Calculated properties

Calculations on Ti2ON (P4/mmm) with r2SCAN+DMFT at 600 K with no U on the anions yield a DMFT optical conductivity integrated up to 0.5 eV, normalized to the band-structure value of 83 %, a DMFT luminous transmittance of a 10 nm thick film of 59 %, a solar absorptivity of the planar metal surface from dynamical mean-field theory of 19 %, an absorption coefficient at a wavelength of 633 nm from dynamical mean-field theory of 69.6 per μm, a reflectivity at 633 nm (DMFT) of 85 % and a paramagnetic gap from the DMFT optics calculation of 0.0 eV.
Calculations on Hf2Ti3N4 (P-3m1) with r2SCAN+DMFT at 600 K with no U on the anions yield a DMFT optical conductivity integrated up to 0.5 eV, normalized to the band-structure value of 95 %, a DMFT-calculated visible light transmission (VLT) through a 10 nm metal layer of 38 %, an α_sol (flat surface, DMFT) of 38.5 %, an absorption coefficient at a wavelength of 5000 nm from dynamical mean-field theory of 38.6 per μm, a reflectivity at 5000 nm (DMFT) of 89 % and a paramagnetic gap from the DMFT optics calculation of 0.0 eV.
With r2SCAN+DMFT at 600 K with no U on the anions, we obtain for Ti2SnN (#194) a DMFT optical conductivity integrated up to 0.5 eV, normalized to the band-structure value of 94 %, a DMFT-calculated visible light transmission (VLT) through a 10 nm metal layer of 29 %, an α_sol (flat surface, DMFT) of 41.3 %, an absorption coefficient at a wavelength of 5000 nm from dynamical mean-field theory of 47.0 per μm, a reflectivity at 5000 nm (DMFT) of 93 % and a paramagnetic gap from the DMFT optics calculation of 0.0 eV.
With r2SCAN+DMFT at 600 K with no U on the anions, we obtain for ScTi4N5 (#71) a DMFT optical conductivity integrated up to 0.5 eV, normalized to the band-structure value of 93 %, a DMFT-calculated visible light transmission (VLT) through a 10 nm metal layer of 74 %, an α_sol (flat surface, DMFT) of 33.5 %, an absorption coefficient at a wavelength of 5000 nm from dynamical mean-field theory of 58.6 per μm, a reflectivity at 5000 nm (DMFT) of 96 % and a paramagnetic gap from the DMFT optics calculation of 0.0 eV.